Computed values

We ran r2SCAN meta-GGA on wurtzite Ga0.75Sc0.25N with Lu on 8.33% of the cation sites (stress-free, one quasi-random Ga32Sc12Lu4N48 cell) (remark: the same calculation in r2SCAN+rVV10 missed its lab check) and found that its basal-plane high-frequency permittivity ε<sub>∞</sub>,11, 3 ∥ c is 5.76 and its high-frequency dielectric constant parallel to the c axis is 5.91. When the O<sub>2</sub> interstitial in amorphous InGaZnO<sub>4</sub> with a low mass density of 5.53 g cm⁻³ (sites beside voids, averaged) is calculated with HSE06 hybrid DFT (remark: a learned potential made the glass; not checked against measurements, and a related check on crystals missed), the effective electron–electron correlation energy U is 0.20 eV. When a dangling bond on an As atom back-bonded to two Ga atoms close to the As-terminated GaAs(001)/Al2O3 interface (0.7 Å into the GaAs from interface 1, the upper As-terminated (001) face of GaAs against Al2O3, total charge 0, reaction: among the atoms of As• + H2O, a step that breaks O-H and forms As-H and Al-O) is calculated with LC-ωPBE (remark: one path at one site in one model; a more direct path may be much lower; the reactants have a lower arrangement; not checked against measurements), the energy barrier from the initial state to the transition state is 0.35 eV. When CH2NH2 adsorbed on Al/Co-terminated CoAl(110) is calculated with rev-vdW-DF2, the N–H bond length in the adsorbate is 1.03 Å. We ran RPA@PBEsol//r2SCAN+rVV10 on AlCl3 on amorphous Al2O3 (7.2 F per nm²) (coverage 0.90 per nm², intact) (remark: not checked against measurements; one small patch, and a learned potential made the glass; counts from the monomer, though the vapour can be largely dimers; the surface is metastable, as it has a lower form; a bond of the surface opens) and found that its adsorption energy, defined as E(adsorbate/surface) − E(surface) − E(free adsorbate) is -1.75 eV. When MnP-type NiSi(010) with one surface Ni vacancy per cell (surface cell area 114 Å²) is calculated with LAK + Boltzmann transport (remark: the same calculation in r2SCAN missed its lab check on pure metals), the surface diffuseness 1 − p (0 = fully specular) is 0.601, the Δρ·d per surface, thick-film limit, averaged over current directions is 13.07 μΩ cm nm, the thickness-normalized surface resistivity contribution, Δρ·t per surface, thick film, [100] current direction is 9.24 μΩ cm nm, the thickness-normalized surface resistivity contribution, Δρ·t per surface, thick film, [001] current direction is 16.90 μΩ cm nm, the defect cross-section for diffuse scattering is 22.9 Å² and the Δ(ρt)/n<sub>d</sub> with n<sub>d</sub> in nm⁻² (clean surface as reference) is 4.99 μΩ cm nm. When an ordered monolayer of the phosphonic acid C12H27O3P (R-PO(OH)2 → RPO3* + H2, R = dodecyl) on bare Co(0001) substrate (3.81 molecules/nm², 1 per cell) is calculated with BEEF-vdW on rev-vdW-DF2 geometries (remark: not checked against measurements; uncertain by about 0.2 μB), the change in slab spin moment due to the molecular overlayer (ferromagnetic state) is 0.3 μB per molecule. When Ir/Cu(110) (single adatom, 1.5% biaxial tensile strain) is calculated with transition-state theory on RPBE with r2SCAN+rVV10's prefactor (remark: not checked against measurements; the adatom is metastable, as it's lower once it enters or rearranges the surface), the hopping rate per path in the easiest direction at 25 °C is 15000 s⁻¹, the hopping rate per path in the easiest direction at 100 °C is 640000 s⁻¹, the hopping rate per path in the easiest direction at 250 °C is 4.7e+07 s⁻¹ and the hopping rate per path in the easiest direction at 400 °C is 5.1e+08 s⁻¹. When a Si atom (bonded to N and 3 C) of intact adsorbed SiMe3(NMe2) on adsorbate-free Ru(0001) (adsorption density 0.99 nm⁻²) is calculated with RPBE ΔSCF on r2SCAN+rVV10 geometries (remark: not checked against measurements; the hole is probably overscreened in this small cell), the core-level Si 2p3/2 binding-energy shift (relative to Si bonded to N and 3 C in gaseous SiMe3(NMe2), after adding the adsorbate-free surface's work function) is 0.17 eV. When rutile-phase TiO<sub>2</sub> containing 2 Al and 2 Sb in place of Ti atoms per 8 formula units (lowest arrangement found, stress-free, space group Cmmm) is calculated with r2SCAN+rVV10 (remark: not checked against measurements), the calculated E<sub>g</sub> is 2.05 eV. When the reaction AlCl2(NH3)(g) + e⁻ → AlCl(NH3)(g) + Cl⁻(g) is calculated with ωB97M-V//ωB97X-D3(BJ) (remark: not checked against measurements), the reaction threshold energy from thermochemistry at 0 K is -0.04 eV. When gaseous SiF3(NH2)⁺ (doublet, cation of: aminotrifluorosilane) is calculated with ωB97X-D3(BJ), the stockholder (Hirshfeld) charge on Si is 0.79 e, the Hirshfeld partial charge on each fluorine atom is -0.12 e, the net Hirshfeld charge on the amido (NH2) group is 0.56 e, the Hirshfeld spin population on the Si atom is 0.05, the Hirshfeld atomic spin population of each F is 0.01 and the Hirshfeld spin density on the amido ligand is 0.92. When the aqueous half-reaction [VOCl2(OH)(H2O)2] + e⁻ ⇌ [VOCl2(OH)(H2O)]⁻ + H2O is calculated with ωB97M-V/SMD//B3LYP-D4 with no outer waters and a literature proton hydration energy (remark: this method missed its lab check; the method's mean absolute error on like measurements is 0.49 V), the standard reduction potential on the SHE scale is 1.39 V. We ran r2SCAN-D4//ωB97X-D3(BJ) on the gas-phase dissociative electron attachment e⁻ + SiF2(NEtMe) → SiF2 + NEtMe⁻ (remark: not checked against measurements) and found that its reaction threshold energy from thermochemistry at 0 K is 1.64 eV. We ran HSE06 hybrid DFT on interstitial H near the monoclinic HfO<sub>2</sub>(001)/amorphous SiO<sub>2</sub> interface (distance to interface 1 = 1.5 Å, in a-SiO<sub>2</sub>, CN(O) = 1 at q = +1, CN(Hf) = 1 and CN(Si) = 1 at q = -1) (remark: one site in one model; this method missed its lab check; includes rebonding) and found that its configuration-coordinate difference ΔQ between the +1 and -1 charge states is 10.8 amu^½ Å. We ran HISS on oxygen vacancy with incorporated hydrogen near the interface between amorphous Al<sub>2</sub>O<sub>3</sub> and the amorphous InGaZnO<sub>4</sub> beneath it (a-InGaZnO<sub>4</sub> side of interface 1, d = 2.4 Å) (remark: one site in one model; shallow levels aren't counted; the passivant doesn't stay bonded at the defect; a nearby site is lower; a lower state of another sort isn't counted; includes a wider rearrangement of the stack) and found that its thermodynamically stable charge state with E<sub>F</sub> at the valence band maximum of amorphous InGaZnO<sub>4</sub> is 3 e and its most stable charge state when E<sub>F</sub> lies at the CBM of a-InGaZnO<sub>4</sub> is 1 e.